r2SCAN+rVV10 run on CsK2PdF5 [P4/mbm, no. 127] finished: net magnetic moment μ = 0.00 μ_B/atom
derived from HSE06, and from the study of doping limits (r2SCAN+rVV10, against HSE06's band edges) run on NaAg3TiSe4 [P-43m] finished: energy difference between the n-type and p-type doping limits = 1.25 eV